DFT results

DFT-r2SCAN predicts that the (0001) surface of trigonal Co₁₈Au₂₀Ge₃ (P3, #143) has an E_ads(C) from r2SCAN of 4.16 eV, a CH₃ adsorption energy (r2SCAN) of 0.97 eV and a ΔE(C*) − ΔE(CH₃*) computed with r2SCAN of 3.19 eV.